With HSE12s, we obtain for orthorhombic PdRb2O2 (0 1 0) (Immm) (thickness t = 9.2 Å) a calculated smallest direct gap of 1.740 eV.